First-principles data

Task: estimate the PBE result for NaLaW2O8 (I-4) (+3% uniaxial strain along [001]).
Answer: calculated bandgap 4.05 eV
Experiment gives unstrained NaLaW2O8 (I41/a) an optical gap of 4.07 eV (powder, UV absorption spectroscopy).

Task: estimate the rigid-ion Morse (force field) result for Mg<sub>2</sub>Ge<sub>3</sub>O<sub>8</sub> (No. 186).
Answer: average volume per atom 10.4 Å^3/atom

Q: What does PET-OMat-S (machine-learned potential) give for GeSi<sub>5</sub> (No. 157) (lattice fixed to that of SnSi<sub>5</sub>) (remark: without LO-TO splitting)?
A: The highest optical phonon frequency at Γ is 455 cm⁻¹.

Task: estimate the SevenNet-l3i5+D3(BJ) (machine-learned potential) result for Ti<sub>2</sub>SnPb<sub>3</sub>O<sub>9</sub> (No. 65) (remark: without LO-TO splitting).
Answer: highest optical phonon frequency at Γ 760 cm⁻¹